Simulation summary

BaZnTi₂N₄ (P3₁21, No. 152) / DFT-r2SCAN / ρ_calc 5.10 g cm⁻³ / decomposition energy ΔE_d (compound minus competing phases) 200 meV/atom / cohesive energy (E_coh) 5.10 eV atom⁻¹
V₂ReMn (Fm3̄m, No. 225) / DFT-r2SCAN / V/N 13.5 Å3/atom
GeSb4Te4 (P-3m1) / r2SCAN+D4 / ρ_calc 6.21 g cm⁻³ / decomposition energy ΔE_d (compound minus competing phases) 29 meV/atom / density of states at the Fermi level 0.02 per eV per atom; vs expt.: GeSb4Te4 (trigonal): density = 6.507 g/cm³ (calculated from X-ray cell)
WGa (Cmce, No. 64) / DFT-r2SCAN / ρ_calc 12.15 g cm⁻³ / decomposition energy ΔE_d (compound minus competing phases) 86 meV/atom / cohesive energy (E_coh) 5.37 eV atom⁻¹ / density of states at the Fermi level 0.28 per eV per atom
Nb₃CoC₃ (P4/mmm, No. 123) / DFT-r2SCAN / V/N 11.4 Å3/atom
Ga₂ZrO₃ (P2₁/c, No. 14) / DFT-r2SCAN / V/N 13.7 Å3/atom
LaSbS (1 1 1) (P2₁/m, No. 11) / r2SCAN+rVV10 / surface energy per unit area 0.76 J m-2
Hf₂WO₇ (P1̄, No. 2), NSP calculation / r2SCAN+rVV10 / ΔE_f -3.20 eV atom⁻¹